Simulation summary

stannite CuZn2InS4 (I-42m) | DD-r2SCANH with spin-orbit coupling | DD-r²SCANH Eg(min. direct) − Eg(fundamental): 0.00 eV
Ca3SiO5 (P63mc, #186) | DD-r2SCANH | DD-r²SCANH Eg(min. direct) − Eg(fundamental): 0.00 eV
In2SeS2 (I41md, #109) | DD-r2SCANH with spin-orbit coupling | DD-r²SCANH Eg(min. direct) − Eg(fundamental): 0.00 eV
Bi17In6AlO36 (P1, #1) | DD-r2SCANH with spin-orbit coupling | DD-r²SCANH Eg(min. direct) − Eg(fundamental): 0.11 eV
Pb2MgO3 (Pnma, #62) | DD-r2SCANH with spin-orbit coupling | DD-r²SCANH Eg(min. direct) − Eg(fundamental): 0.43 eV
Be2SeS (P-4m2, #115) | DD-r2SCANH with spin-orbit coupling | DD-r²SCANH Eg(min. direct) − Eg(fundamental): 0.23 eV
LiBiSiO4 (Pnma, #62) | DD-r2SCANH with spin-orbit coupling | DD-r²SCANH Eg(min. direct) − Eg(fundamental): 0.21 eV
AgCuS (Pnma, #62) | DD-r2SCANH with spin-orbit coupling | DD-r²SCANH Eg(min. direct) − Eg(fundamental): 0.00 eV
ZnCN2 (I-42d) | DD-r2SCANH with spin-orbit coupling | DD-r²SCANH Eg(min. direct) − Eg(fundamental): 0.43 eV
Ag2HgSiSe3S (P1, #1) | DD-r2SCANH with spin-orbit coupling | DD-r²SCANH Eg(min. direct) − Eg(fundamental): 0.11 eV
Na2AgAlP2 (Cmce, #64) | DD-r2SCANH with spin-orbit coupling | DD-r²SCANH Eg(min. direct) − Eg(fundamental): 0.00 eV
Ba2Ta2O7 (Cmcm, #63) | DD-r2SCANH with spin-orbit coupling | DD-r²SCANH Eg(min. direct) − Eg(fundamental): 0.00 eV
6H-SiC (P63mc, #186) | DD-r2SCANH | DD-r²SCANH Eg(min. direct) − Eg(fundamental): 1.21 eV
Sr2LuNbO6 (P21/c) | DD-r2SCANH with spin-orbit coupling | DD-r²SCANH Eg(min. direct) − Eg(fundamental): 0.00 eV
Ba6HfO8 (Fm-3m, #225) | DD-r2SCANH with spin-orbit coupling | DD-r²SCANH Eg(min. direct) − Eg(fundamental): 0.00 eV
BaSi7P10 (P1, #1) | DD-r2SCANH with spin-orbit coupling | DD-r²SCANH Eg(min. direct) − Eg(fundamental): 0.10 eV